According to r2SCAN+rVV10, CuGaBrCl3 (P1) has an energy above the ground-state hull of 2 meV atom⁻¹, a cohesive energy per atom of 3.15 eV atom⁻¹ and a mass density of 3.58 g/cm^3.

At the r2SCAN meta-GGA level, PdAu5Bi4 (I4) shows an average Bader charge of Pd of -0.22 e, an average Bader charge of Au of -0.45 e and an average Bader charge of Bi of 0.61 e.

At the r2SCAN meta-GGA level, La3InGa2 (P4/mmm) shows a La 5d electron count per atom (filled states) of 2.2, a centre of gravity of the occupied La 5d states with respect to the Fermi energy of -1.88 eV, a La 4f electron count per atom (filled states) of 0.2, a centre of gravity of the occupied La 4f states with respect to the Fermi energy of -1.03 eV, an In 5s electron count per atom (filled states) of 1.2 and a centre of gravity of the occupied In 5s states with respect to the Fermi energy of -5.34 eV.

At the r2SCAN meta-GGA level, Ni2Cu3 (R-3m) shows a N(EF) of 0.53 per eV per atom.

According to r2SCAN meta-GGA, Pd3BiTe (P2/m) has a N(EF) of 0.58 per eV per atom.

At the HSE06 hybrid DFT level, NaCrP2S6 (P21/c) shows a calculated band gap Eg of 2.86 eV.

According to r2SCAN+rVV10 shifted to the HSE06 gap, C6H4Br2S3 (P21/c) has a static refractive index n(0) of 1.96, a high-frequency dielectric constant ε∞ of 3.84, a refractive index at a wavelength of 589 nm of 2.03, an optical birefringence (λ → ∞) of 0.195, a birefringence at a wavelength of 589 nm of 0.225 and a νd of 19.

According to r2SCAN+rVV10, Rb2KTlBr6 (P21/c) has a Tl–Br nearest-neighbor distance of 2.74 Å, a K–Br nearest-neighbor distance of 3.14 Å and a Rb–Br nearest-neighbor distance of 3.40 Å.

At the r2SCAN meta-GGA level, Na4ScNp3S8 (R-3m) shows an effective hole mass parallel to the ab plane of 0.84 m_0.

At the r2SCAN+rVV10 level, CsAgPS3 (C2/m) shows an average Bader charge of Cs of 0.82 e, an average Bader charge of Ag of 0.33 e, an average Bader charge of P of 1.33 e and an average Bader charge of S of -0.83 e.

At the r2SCAN meta-GGA level, Sr5(BO3)3F (Pnma) shows an average electron effective mass of 0.55 m_0.

According to r2SCAN meta-GGA, Na2PtH6 (Fm-3m) has an average electron effective mass of 0.43 m_0.

At the r2SCAN+rVV10 level, La4RhPS2 (P2/m) shows a plasma frequency of 2.33 eV, a Fermi-surface rms average of vF of 2.65 ×10⁵ m/s, a ρ0 × λ of 26.0 ×10⁻¹⁶ Ω m², a lowest Drude plasma frequency of 1.50 eV, a maximum plasma frequency of 3.11 eV and a best-axis ρλ of 15.3 ×10⁻¹⁶ Ω m².

At the r2SCAN meta-GGA level, Y5Pt4 (Pnma) shows a D(EF) with spin-orbit interaction of 0.69 per eV per atom and a spin-orbit-corrected cohesive energy E_coh of 5.76 eV atom⁻¹.

According to r2SCAN meta-GGA, Y2Ir2Al3 (C2/m) has a bulk modulus of 117 GPa.

At the r2SCAN meta-GGA level, ZrRhPd (Cmmm) shows a mean ε2 over 800–2500 nm (interband only, no Drude term) of 25.

According to r2SCAN meta-GGA, Ca2YIrO6 (P21/c) has a D(EF) with spin-orbit interaction of 0.21 per eV per atom and a spin-orbit-corrected cohesive energy E_coh of 5.78 eV atom⁻¹.

According to r2SCAN meta-GGA, MgZrPt6 (P4/mmm) has a reflectivity (450 nm) of 67 %, a reflectivity (550 nm) of 56 %, a reflectivity (633 nm) of 56 % and a reflectivity (650 nm) of 56 %.

At the r2SCAN+U level, MnNb2O6 (Pbcn) shows an energy above the ground-state hull of 0.0 meV atom⁻¹ and a mass density of 5.26 g/cm^3. Experiment gives MnNb2O6 (Pbcn) a density of 5.26 g/cm³ (columbite, pycnometry).

According to r2SCAN meta-GGA, La2Ni2Al (P4/mbm) has a spectral width of the hyperbolic regime of 0.00 eV and a mean ε2 over 800–2500 nm (interband only, no Drude term) of 43.

According to r2SCAN+U, BaSr2CuF8 (P-1) has an onset of opposite-spin states below the top of the valence band of 0.22 eV and an opposite-spin conduction band edge above the CBM of 2.61 eV.

According to r2SCAN meta-GGA, Y7Ge3N2 (Cmmm) has a mean ε2 over 800–2500 nm (interband only, no Drude term) of 22.

At the r2SCAN meta-GGA level, LaMgH5 (Cmcm) shows an energy above the ground-state hull of 19 meV atom⁻¹, a cohesive energy per atom of 2.96 eV atom⁻¹ and a mass density of 4.04 g/cm^3.

According to r2SCAN meta-GGA, ScPt2Zn (Pmmn) has a N(EF) of 0.37 per eV per atom.

At the r2SCAN meta-GGA level, Ba2MgIn3 (Fmmm) shows a spectral width of the hyperbolic regime of 0.00 eV and a mean ε2 over 800–2500 nm (interband only, no Drude term) of 30.

According to r2SCAN meta-GGA, SrInTaO5 (C2/c) has a ΔEf of -2.76 eV atom⁻¹.

At the r2SCAN meta-GGA level, Y2Pd2Cu3 (C2/m) shows a spectral width of the hyperbolic regime of 0.00 eV and a mean ε2 over 800–2500 nm (interband only, no Drude term) of 45.

According to r2SCAN+rVV10, CaMg2BiP (P3m1) has a band-gap shift per unit pressure of -19.3 meV/GPa, a calculated band-gap deformation potential dE_g/d ln V of 0.95 eV, a calculated rate of change of the minimum vertical gap with the natural logarithm of volume of -3.33 eV and a bulk modulus of 49.1 GPa.

According to r2SCAN+rVV10, SrGdAgTe3 (Cmcm) has an electric field gradient Vzz at Gd of 3.76 ×10²¹ V/m², an asymmetry parameter η of the Gd EFG tensor of 0.63, a magnitude of the Gd quadrupole coupling constant of 116 MHz and a Gd NQR frequency ν_NQR (highest line) of 61.5 MHz.

According to r2SCAN meta-GGA, Ba3Pt8Ag (R3m) has a closest Pt–Pt contact distance of 2.72 Å, a Pt–Ag nearest-neighbor distance of 3.12 Å and a Ba–Pt nearest-neighbor distance of 3.14 Å.

According to r2SCAN+rVV10, PON3H6 (P21/c) has a N–H nearest-neighbor distance of 1.02 Å and a P–O nearest-neighbor distance of 1.50 Å.

According to r2SCAN+U, epsilon-Fe2O3 has a Fe 3d electron count per atom (filled states) of 5.7, a normalized first moment of the occupied Fe 3d projected density of states about the VBM of -5.55 eV, an O 2p electron count per atom (filled states) of 5.2 and a normalized first moment of the occupied O 2p projected density of states about the VBM of -2.96 eV.